crystal & space group & case & theory & remark & result \\
\hline
NbSn2S6 & R-3 & - & r2SCAN+rVV10 & - & density of states within about 0.2 eV of the Fermi level 0.252 states/eV per atom \\
D022 VNi3 & I4/mmm & - & WC & - & density of states within about 0.2 eV of the Fermi level 0.663 states/eV per atom; mean Fermi velocity 2.728 10⁵ m/s \\
WTe3 & Cmcm & - & rVV10 & - & density of states within about 0.2 eV of the Fermi level 0.445 states/eV per atom; shear modulus (Hill average) 25.00 GPa; Young's modulus (Hill average) 63.15 GPa; Poisson's ratio (Hill average) 0.263 \\
Mg4RhPd2Ag & R-3m & +3% biaxial strain in the (11-20) plane, other dimensions held & r²SCAN & - & density of states within about 0.2 eV of the Fermi level 0.411 states/eV per atom; energy relative to the unstrained cell 18.44 meV/atom; mean in-plane stress, positive in tension 5.815 GPa \\
Fe5Al2 & R-3m & - & LDA & - & density of states within about 0.2 eV of the Fermi level 0.825 states/eV per atom; spin polarisation near the Fermi level -16.05 %; largest spin moment on one atom 2.243 μB \\
GaYSiGe & P4/mmm & - & r²SCAN & - & density of states within about 0.2 eV of the Fermi level 0.375 states/eV per atom \\
Zn$_{3}$Pt$_{4}$Ag & I4/mmm & constrained to the MgPt$_{4}$Zn$_{3}$ lattice & PBEsol & - & density of states within about 0.2 eV of the Fermi level 0.261 states/eV per atom \\
RhTi & P4/mmm & (001) in-plane biaxial strain of -1% & AM05 & - & density of states within about 0.2 eV of the Fermi level 1.213 states/eV per atom; mean Fermi velocity 3.646 10⁵ m/s \\
Mo$_{4}$WSc & C2/m & [001] axis strained uniaxially by -1% & r²SCAN & - & density of states within about 0.2 eV of the Fermi level 0.620 states/eV per atom; energy relative to the unstrained cell 1.719 meV/atom; uniaxial stress, positive in tension -3.280 GPa \\
RuNb$_{7}$ & Im-3m & - & HISS & - & density of states within about 0.2 eV of the Fermi level 0.933 states/eV per atom \\
GaRh$_{2}$U$_{2}$ & P4/mbm & - & PBEsol+SOC & doubtful & density of states within about 0.2 eV of the Fermi level 2.144 states/eV per atom; largest spin moment on one atom 0.824 μB; largest orbital moment on one atom, in size 1.157 μB \\
CrB-type ScSi & Cmcm & at 8 GPa & HSE06 & - & density of states within about 0.2 eV of the Fermi level 0.357 states/eV per atom; mean Fermi velocity 6.408 10⁵ m/s \\
Au$_{2}$ScYSi$_{2}$ & P3m1 & constrained to the YScAu$_{2}$Ge$_{2}$ lattice & MS-PBEl & doubtful: the average over energy may be far from the value at the Fermi level itself, and can even change the other way & density of states within about 0.2 eV of the Fermi level 0.320 states/eV per atom \\
ordered Hf$_{0.5}$Ti$_{0.5}$Rh$_{3}$ & P4/mmm & (001) in-plane biaxial strain of +1.2% & HSE06 & - & density of states within about 0.2 eV of the Fermi level 0.641 states/eV per atom; energy relative to the unstrained cell 4.805 meV/atom; mean in-plane stress, positive in tension 4.303 GPa \\
Y3Mg4Al2 & C2/m & - & r2SCAN+SOC & - & density of states within about 0.2 eV of the Fermi level 0.600 states/eV per atom \\
PtCuRuTa & Pmmm & - & PBEsol & - & density of states within about 0.2 eV of the Fermi level 0.204 states/eV per atom; mean Fermi velocity 4.962 10⁵ m/s \\
Ga$_{4}$Ca$_{2}$Ba & Immm & - & LDA & - & density of states within about 0.2 eV of the Fermi level 0.793 states/eV per atom \\
Zn$_{2}$IrY$_{3}$ & P4/mmm & - & r²SCAN & - & density of states within about 0.2 eV of the Fermi level 0.619 states/eV per atom \\
Mn$_{2}$UGe$_{2}$ & I4/mmm & - & PBEsol+SOC & - & density of states within about 0.2 eV of the Fermi level 1.703 states/eV per atom; largest spin moment on one atom 1.878 μB \\
TiW$_{3}$C$_{2}$Ge$_{2}$ & P3m1 & constrained to the Nb$_{3}$TiC$_{2}$Ge$_{2}$ lattice & LDA & - & density of states within about 0.2 eV of the Fermi level 0.406 states/eV per atom \\
Zn$_{3}$PtBa & Pm-3m & - & LAK & - & density of states within about 0.2 eV of the Fermi level 0.398 states/eV per atom \\
IrRu & Pmma & - & PBEsol & - & density of states within about 0.2 eV of the Fermi level 0.903 states/eV per atom; mean Fermi velocity 4.988 10⁵ m/s \\
Ni$_{3}$Co$_{2}$Ru$_{2}$ & Cmmm & - & HSE06 & - & density of states within about 0.2 eV of the Fermi level 0.309 states/eV per atom; spin polarisation near the Fermi level -17.43 %; largest spin moment on one atom 2.201 μB \\
Ru$_{4}$VTi$_{3}$ & P4/mmm & - & PBEsol & - & density of states within about 0.2 eV of the Fermi level 0.580 states/eV per atom \\